r2SCAN run on GaN (wurtzite), In content 33.3% of cation sites, (0001) film at -1% biaxial strain, one quasi-random Ga32In16N48 cell (remark: the same calculation in r2SCAN+rVV10 missed its lab check) finished: optical permittivity perpendicular to c = 6.04, optical permittivity along c = 6.32
r2SCAN run on hcp Ru(0001) / ~10 Å melt-quenched W2C / hcp Ru(0001) junction, the lowest in energy of 3 small samples, listed from the bottom up, close-packed rows parallel (remark: a learned potential made the glass; the film has reacted with the leads) finished: net Bader charge per area of the lower Ru = -0.3 e/nm², net Bader charge per area of the W2C = 2.5 e/nm², net Bader charge per area of the upper Ru = -2.2 e/nm²